DFT results

| Compound | Symmetry | Case | Functional | Remark | Result |
|---|---|---|---|---|---|
| SrYO | C2/m | (110) surface, 7.8 Å film | HISS | - | density of states within about 0.2 eV of the Fermi level 0.611 states/eV per atom |
| WCuAl | P3<sub>1</sub>12 | - | optB88-vdW | - | density of states within about 0.2 eV of the Fermi level 0.617 states/eV per atom |
| LaZn2In | - | (001) film, about 8 Å thick (on the ordered crystal's own axes), with Sn for the outermost In | PBEsol | - | density of states within about 0.2 eV of the Fermi level 0.339 states/eV per atom |
| SrMnSb<sub>2</sub> | P4/nmm | (100) surface plane, t<sub>film</sub> = 8.7 Å | PBEsol | not the ground state | density of states within about 0.2 eV of the Fermi level 0.690 states/eV per atom; spin polarisation near the Fermi level 5.27 %; largest spin moment on one atom 2.901 μB |
| Ca2Zn3Ge | Pmc21 | (010) surface, 7.7 Å film | LDA | doubtful | density of states within about 0.2 eV of the Fermi level 0.543 states/eV per atom |
| Ni<sub>3</sub>GeSe<sub>4</sub> | I-42m | (100) surface plane, t<sub>film</sub> = 5.4 Å | r2SCAN | - | density of states within about 0.2 eV of the Fermi level 0.624 states/eV per atom |
| Fe<sub>3</sub>Pt<sub>2</sub>Ni<sub>5</sub> | P4/mmm | - | PBEsol | - | density of states within about 0.2 eV of the Fermi level 1.093 states/eV per atom; spin polarisation near the Fermi level -49.35 %; shear modulus (Hill average) 96.37 GPa; Young's modulus (Hill average) 253.3 GPa; elastic constant C11 413.0 GPa; elastic constant C12 106.4 GPa |
| Hf<sub>3</sub>PTe<sub>3</sub> | P2<sub>1</sub>/m | (010) surface plane, t<sub>film</sub> = 3.8 Å | r²SCAN+SOC | - | density of states within about 0.2 eV of the Fermi level 0.566 states/eV per atom |
| Ag8Ge | I4/mmm | - | BEEF-vdW | - | density of states within about 0.2 eV of the Fermi level 0.248 states/eV per atom |
| RuIr<sub>2</sub>Co<sub>2</sub> | - | slab cut parallel to the (0001) plane, film thickness ~10 Å, plane indexed on the ordered lattice, Ag replacing the outermost Ir atoms | r2SCAN | - | density of states within about 0.2 eV of the Fermi level 0.984 states/eV per atom; spin polarisation near the Fermi level -20.60 %; largest spin moment on one atom 1.919 μB |
| Ta2Pd4Au3 | C2/m | (100) surface, 8.4 Å film | r²SCAN+SOC | - | density of states within about 0.2 eV of the Fermi level 0.486 states/eV per atom |
| SrAu<sub>2</sub>In | P6<sub>3</sub>/mmc | (10-10) surface plane, t<sub>film</sub> = 4.1 Å | PBEsol | - | density of states within about 0.2 eV of the Fermi level 0.450 states/eV per atom |
| PtNiCu2Al6 | Cm | (010) surface, 6.2 Å film | LDA | - | density of states within about 0.2 eV of the Fermi level 0.408 states/eV per atom |
| CaPt<sub>6</sub>B<sub>2</sub> | P6/mmm | (10-11) surface plane, t<sub>film</sub> = 7.2 Å | r2SCAN | - | density of states within about 0.2 eV of the Fermi level 0.569 states/eV per atom |
| TaNbC<sub>2</sub> | P4/nmm | - | PBEsol | - | density of states within about 0.2 eV of the Fermi level 0.327 states/eV per atom; shear modulus (Hill average) 234.2 GPa; Young's modulus (Hill average) 569.0 GPa; elastic constant C11 624.9 GPa; elastic constant C12 249.5 GPa; elastic constant C13 115.0 GPa |
| SrAuAg | Pnma | (110) surface, 6.0 Å film | r2SCAN | - | density of states within about 0.2 eV of the Fermi level 0.280 states/eV per atom |